With harmonic transition-state theory on r2SCAN+rVV10//rev-vdW-DF2, we obtain for the surface reaction MoO(C$_{2}$H$_{5}$)Cl$_{2}$(ads) + H(ads) → MoOCl$_{2}$(ads) + C$_{2}$H$_{6}$(ads) on Mo(110) (remark: the same calculation in rev-vdW-DF2 missed its lab check on barriers; the saddle is only one stage's, and another may be higher; DFT didn't follow the whole path) a base-10 logarithm of the per-site forward rate constant in s⁻¹ at 200 °C and unit coverages of -3.2, a base-10 logarithm of the per-site forward rate constant in s⁻¹ at 300 °C and unit coverages of -0.4, a base-10 logarithm of the per-site forward rate constant in s⁻¹ at 400 °C and unit coverages of 1.6 and a base-10 logarithm of the per-site reverse rate constant in s⁻¹ at 300 °C and unit coverages of 4.5.
With harmonic transition-state theory on rev-vdW-DF2, we obtain for the reaction Ru(chd)(CO)3* + O* → Ru(chd)(CO)2* + CO2* on Ru(0001) (chd: 1,3-cyclohexadiene) (remark: this method missed its lab check on barriers; only an estimate, as no saddle converged) a base-10 logarithm of the per-site forward rate constant in s⁻¹ at 200 °C and unit coverages of -1.7, a base-10 logarithm of the per-site forward rate constant in s⁻¹ at 300 °C and unit coverages of 1.2, a base-10 logarithm of the per-site forward rate constant in s⁻¹ at 400 °C and unit coverages of 3.3 and a base-10 logarithm of the per-site reverse rate constant in s⁻¹ at 300 °C and unit coverages of 8.1.
Calculations on Mo(NH$_{2}$)Br$_{3}$* decomposition to Mo(NH)Br$_{3}$* + H* over Mo/N-terminated β-Mo$_{2}$N(001) with harmonic transition-state theory on rev-vdW-DF2 (remark: this method missed its lab check on barriers) yield a log10 of the rate constant of the forward reaction in s⁻¹ at 200 °C of 1.9, a log10 of the rate constant of the forward reaction in s⁻¹ at 300 °C of 3.9 and a log10 of the rate constant of the forward reaction in s⁻¹ at 400 °C of 5.3.
Calculations on dissociation of adsorbed cyclo[C(CH$_{2}$CH$_{3}$)CH$_{2}$CH$_{2}$CH$_{2}$CH$_{2}$] into cyclo[C(CH$_{2}$CH$_{3}$)CH$_{2}$CH$_{2}$CH$_{2}$CH]* and H* on Rh(211) with harmonic transition-state theory on optB88-vdW//rev-vdW-DF2 (remark: the same calculation in rev-vdW-DF2 missed its lab check on barriers) yield a log10 of the rate constant of the forward reaction in s⁻¹ at 200 °C of 12.8, a log10 of the rate constant of the forward reaction in s⁻¹ at 300 °C of 12.9, a log10 of the rate constant of the forward reaction in s⁻¹ at 400 °C of 12.9 and a base-10 logarithm of the per-site reverse rate constant in s⁻¹ at 300 °C and unit coverages of 6.3.
With harmonic transition-state theory on r2SCAN+rVV10//rev-vdW-DF2, we obtain for the reaction NH2* → NH* + H* on Si-terminated CoSi2(111) (remark: the same calculation in rev-vdW-DF2 missed its lab check on barriers) a log10 of the rate constant of the forward reaction in s⁻¹ at 200 °C of -2.1, a log10 of the rate constant of the forward reaction in s⁻¹ at 300 °C of 0.6, a log10 of the rate constant of the forward reaction in s⁻¹ at 400 °C of 2.5 and a base-10 logarithm of the per-site reverse rate constant in s⁻¹ at 300 °C and unit coverages of 8.1.
With harmonic transition-state theory on r2SCAN+rVV10//rev-vdW-DF2, we obtain for Al(CH$_{3}$)Cl* → AlCl* + CH$_{3}$* on Al-terminated θ-CuAl$_{2}$(001) (remark: the same calculation in rev-vdW-DF2 missed its lab check on barriers) a log10 of the rate constant of the forward reaction in s⁻¹ at 200 °C of 5.7, a log10 of the rate constant of the forward reaction in s⁻¹ at 300 °C of 6.9, a log10 of the rate constant of the forward reaction in s⁻¹ at 400 °C of 7.8 and a base-10 logarithm of the per-site reverse rate constant in s⁻¹ at 300 °C and unit coverages of 10.4.
With harmonic transition-state theory on rev-vdW-DF2, we obtain for the reaction MoF5* + SiH3* → MoF4* + SiH3F* on Si-terminated tetragonal MoSi2(112) (remark: this method missed its lab check on barriers; no saddle, as the path falls straight to the products; further bonds break past the saddle) a base-10 logarithm of the per-site forward rate constant in s⁻¹ at 200 °C and unit coverages of 6.8, a base-10 logarithm of the per-site forward rate constant in s⁻¹ at 300 °C and unit coverages of 7.6, a base-10 logarithm of the per-site forward rate constant in s⁻¹ at 400 °C and unit coverages of 8.2 and a base-10 logarithm of the per-site reverse rate constant in s⁻¹ at 300 °C and unit coverages of 8.1.
With harmonic transition-state theory on r2SCAN+rVV10//rev-vdW-DF2, we obtain for the reaction Al(N(CH3)2)3Cl* → Al(N(CH3)2)2Cl* + N(CH3)2* on Al/Ir-terminated IrAl(110) (remark: the same calculation in rev-vdW-DF2 missed its lab check on barriers; DFT didn't follow the whole path) a log10 of the rate constant of the forward reaction in s⁻¹ at 200 °C of 5.2, a log10 of the rate constant of the forward reaction in s⁻¹ at 300 °C of 6.6, a log10 of the rate constant of the forward reaction in s⁻¹ at 400 °C of 7.5 and a base-10 logarithm of the per-site reverse rate constant in s⁻¹ at 300 °C and unit coverages of 1.4.
With harmonic transition-state theory on RPBE//rev-vdW-DF2, we obtain for the surface reaction SiH$_{2}$Cl* → SiH$_{2}$* + Cl* on the Si-terminated MnP-type RhSi(011) surface (axes b < a < c) a log10 of the rate constant of the forward reaction in s⁻¹ at 200 °C of 11.7, a log10 of the rate constant of the forward reaction in s⁻¹ at 300 °C of 12.0, a log10 of the rate constant of the forward reaction in s⁻¹ at 400 °C of 12.1 and a base-10 logarithm of the per-site reverse rate constant in s⁻¹ at 300 °C and unit coverages of 9.4.
With harmonic transition-state theory on r2SCAN+rVV10//rev-vdW-DF2, we obtain for the F-transfer step from adsorbed BHF to the W(110) surface, BHF* → BH* + F* (remark: the same calculation in rev-vdW-DF2 missed its lab check on barriers) a log10 of the rate constant of the forward reaction in s⁻¹ at 200 °C of 0.6, a log10 of the rate constant of the forward reaction in s⁻¹ at 300 °C of 2.6, a log10 of the rate constant of the forward reaction in s⁻¹ at 400 °C of 4.0 and a base-10 logarithm of the per-site reverse rate constant in s⁻¹ at 300 °C and unit coverages of 3.1.
Calculations on surface decomposition of MoH$_{2}$* to MoH* + H* on the Si termination of Mo$_{3}$Si(110) with harmonic transition-state theory on r2SCAN+rVV10//rev-vdW-DF2 (remark: the same calculation in rev-vdW-DF2 missed its lab check on barriers) yield a log10 of the rate constant of the forward reaction in s⁻¹ at 200 °C of 10.8, a log10 of the rate constant of the forward reaction in s⁻¹ at 300 °C of 11.2 and a log10 of the rate constant of the forward reaction in s⁻¹ at 400 °C of 11.5.
Calculations on the H-transfer step from adsorbed H$_{2}$O to the Pt(111) surface, H$_{2}$O* → OH* + H* with harmonic transition-state theory on optB88-vdW//rev-vdW-DF2 (remark: the same calculation in rev-vdW-DF2 missed its lab check on barriers) yield a log10 of the rate constant of the forward reaction in s⁻¹ at 200 °C of 3.3, a log10 of the rate constant of the forward reaction in s⁻¹ at 300 °C of 4.7, a log10 of the rate constant of the forward reaction in s⁻¹ at 400 °C of 5.7, a base-10 logarithm of the per-site reverse rate constant in s⁻¹ at 300 °C and unit coverages of 10.9 and a common logarithm of the reaction probability per molecule striking the surface from the gas at 300 °C of -6.8.
With harmonic transition-state theory on RPBE//rev-vdW-DF2, we obtain for the reaction IrO* → Ir* + O* on Ir(211) (remark: the barrier may be too low, as DFT didn't follow the whole path) a log10 of the rate constant of the forward reaction in s⁻¹ at 200 °C of -1.7, a log10 of the rate constant of the forward reaction in s⁻¹ at 300 °C of 0.7, a log10 of the rate constant of the forward reaction in s⁻¹ at 400 °C of 2.5 and a base-10 logarithm of the per-site reverse rate constant in s⁻¹ at 300 °C and unit coverages of 3.3.
With harmonic transition-state theory on rev-vdW-DF2, we obtain for the reaction Ti(N(CH3)2)2Cp(NH)* → Ti(N(CH3)2)Cp(NH)* + N(CH3)2* on N/Ti-terminated TiN(100) (remark: this method missed its lab check on barriers) a log10 of the rate constant of the forward reaction in s⁻¹ at 200 °C of 7.3, a log10 of the rate constant of the forward reaction in s⁻¹ at 300 °C of 8.3, a log10 of the rate constant of the forward reaction in s⁻¹ at 400 °C of 9.0 and a base-10 logarithm of the per-site reverse rate constant in s⁻¹ at 300 °C and unit coverages of 1.2.
With harmonic transition-state theory on r2SCAN+rVV10//rev-vdW-DF2, we obtain for the reaction cyclo[C(CH$_{2}$CH$_{3}$)(SiH$_{3}$)CHCHCHCH]* → cyclo[C(CH$_{2}$CH$_{3}$)(SiH$_{2}$)CHCHCHCH]* + H* on Si-terminated NiSi$_{2}$(111) (remark: the same calculation in rev-vdW-DF2 missed its lab check on barriers) a log10 of the rate constant of the forward reaction in s⁻¹ at 200 °C of 2.7, a log10 of the rate constant of the forward reaction in s⁻¹ at 300 °C of 4.8, a log10 of the rate constant of the forward reaction in s⁻¹ at 400 °C of 6.2, a base-10 logarithm of the per-site reverse rate constant in s⁻¹ at 300 °C and unit coverages of -3.0 and a common logarithm of the reaction probability per molecule striking the surface from the gas at 300 °C of -5.7.
With harmonic transition-state theory on r2SCAN+rVV10//rev-vdW-DF2, we obtain for the reaction Ti(N(CH3)2)Cl* → TiCl* + N(CH3)2* on Si-terminated C54-TiSi2(111) (remark: the same calculation in rev-vdW-DF2 missed its lab check on barriers) a log10 of the rate constant of the forward reaction in s⁻¹ at 200 °C of 10.7, a log10 of the rate constant of the forward reaction in s⁻¹ at 300 °C of 11.1, a log10 of the rate constant of the forward reaction in s⁻¹ at 400 °C of 11.3 and a base-10 logarithm of the per-site reverse rate constant in s⁻¹ at 300 °C and unit coverages of 10.9.
Calculations on the reaction Al(C2H5)2(EtCp)* → Al(C2H5)2* + (EtCp)* on Al/Co-terminated CoAl(110) with harmonic transition-state theory on r2SCAN+rVV10//rev-vdW-DF2 (remark: the same calculation in rev-vdW-DF2 missed its lab check on barriers; the energy of spin polarization is rev-vdW-DF2's; the slab's lower magnetic state isn't used) yield a log10 of the rate constant of the forward reaction in s⁻¹ at 200 °C of 7.3, a log10 of the rate constant of the forward reaction in s⁻¹ at 300 °C of 8.6, a log10 of the rate constant of the forward reaction in s⁻¹ at 400 °C of 9.5, a base-10 logarithm of the per-site reverse rate constant in s⁻¹ at 300 °C and unit coverages of 8.9 and a common logarithm of the reaction probability per molecule striking the surface from the gas at 300 °C of 0.0.
With harmonic transition-state theory on optB88-vdW//rev-vdW-DF2, we obtain for the reaction Al(N(CH3)2)(Cp)* → Al(Cp)* + N(CH3)2* on Al-terminated RuAl(100) (remark: the same calculation in rev-vdW-DF2 missed its lab check on barriers) a log10 of the rate constant of the forward reaction in s⁻¹ at 200 °C of 4.4, a log10 of the rate constant of the forward reaction in s⁻¹ at 300 °C of 6.2, a log10 of the rate constant of the forward reaction in s⁻¹ at 400 °C of 7.5 and a base-10 logarithm of the per-site reverse rate constant in s⁻¹ at 300 °C and unit coverages of 12.4.
With harmonic transition-state theory on r2SCAN+rVV10//rev-vdW-DF2, we obtain for the reaction AlH2Br* → AlH2* + Br* on Al-terminated Al3Ti(110) (remark: the same calculation in rev-vdW-DF2 missed its lab check on barriers) a log10 of the rate constant of the forward reaction in s⁻¹ at 200 °C of 10.0, a log10 of the rate constant of the forward reaction in s⁻¹ at 300 °C of 10.5, a log10 of the rate constant of the forward reaction in s⁻¹ at 400 °C of 10.9, a base-10 logarithm of the per-site reverse rate constant in s⁻¹ at 300 °C and unit coverages of 12.4 and a common logarithm of the reaction probability per molecule striking the surface from the gas at 300 °C of 0.0.
With harmonic transition-state theory on r2SCAN+rVV10//rev-vdW-DF2, we obtain for the surface reaction CH$_{3}$C(N)CH$_{2}$O(ads) + O(ads) → CH$_{3}$C(N)CHO(ads) + OH(ads) on Cu(111) (remark: the same calculation in rev-vdW-DF2 missed its lab check on barriers) a base-10 logarithm of the per-site forward rate constant in s⁻¹ at 200 °C and unit coverages of 4.3, a base-10 logarithm of the per-site forward rate constant in s⁻¹ at 300 °C and unit coverages of 5.7, a base-10 logarithm of the per-site forward rate constant in s⁻¹ at 400 °C and unit coverages of 6.7 and a base-10 logarithm of the per-site reverse rate constant in s⁻¹ at 300 °C and unit coverages of 2.5.
Calculations on the reaction CH3* → CH2* + H* on Ru/Si-terminated CsCl-type RuSi(110) with harmonic transition-state theory on optB88-vdW//rev-vdW-DF2 (remark: the same calculation in rev-vdW-DF2 missed its lab check on barriers) yield a log10 of the rate constant of the forward reaction in s⁻¹ at 200 °C of 4.4, a log10 of the rate constant of the forward reaction in s⁻¹ at 300 °C of 5.6, a log10 of the rate constant of the forward reaction in s⁻¹ at 400 °C of 6.5 and a base-10 logarithm of the per-site reverse rate constant in s⁻¹ at 300 °C and unit coverages of 9.8.
With harmonic transition-state theory on RPBE//rev-vdW-DF2, we obtain for CH$_{3}$NH$_{2}$* dissociation to CH$_{2}$NH$_{2}$* + H* over Si-terminated HfSi(210) (lattice constants b < c < a) a log10 of the rate constant of the forward reaction in s⁻¹ at 200 °C of -1.9, a log10 of the rate constant of the forward reaction in s⁻¹ at 300 °C of 0.6, a log10 of the rate constant of the forward reaction in s⁻¹ at 400 °C of 2.4, a base-10 logarithm of the per-site reverse rate constant in s⁻¹ at 300 °C and unit coverages of 9.4 and a common logarithm of the reaction probability per molecule striking the surface from the gas at 300 °C of -8.5.
With harmonic transition-state theory on rev-vdW-DF2, we obtain for the reaction of adsorbed TaH(CH$_{3}$)$_{3}$Cl with adsorbed H to form adsorbed Ta(CH$_{3}$)$_{3}$Cl and adsorbed H$_{2}$ on the Al-terminated (110) facet of Al$_{3}$Ta (remark: this method missed its lab check on barriers; the saddle is only one stage's, and another may be higher; DFT didn't follow the whole path) a base-10 logarithm of the per-site forward rate constant in s⁻¹ at 200 °C and unit coverages of 3.5, a base-10 logarithm of the per-site forward rate constant in s⁻¹ at 300 °C and unit coverages of 5.2, a base-10 logarithm of the per-site forward rate constant in s⁻¹ at 400 °C and unit coverages of 6.4 and a base-10 logarithm of the per-site reverse rate constant in s⁻¹ at 300 °C and unit coverages of 1.4.
With harmonic transition-state theory on rev-vdW-DF2, we obtain for the reaction Ti(CH3)* + H* → Ti* + CH4* on Al-terminated γ-TiAl(110) (remark: this method missed its lab check on barriers; the saddle is only one stage's, and another may be higher; DFT didn't follow the whole path) a base-10 logarithm of the per-site forward rate constant in s⁻¹ at 200 °C and unit coverages of 4.3, a base-10 logarithm of the per-site forward rate constant in s⁻¹ at 300 °C and unit coverages of 6.0, a base-10 logarithm of the per-site forward rate constant in s⁻¹ at 400 °C and unit coverages of 7.2 and a base-10 logarithm of the per-site reverse rate constant in s⁻¹ at 300 °C and unit coverages of 8.9.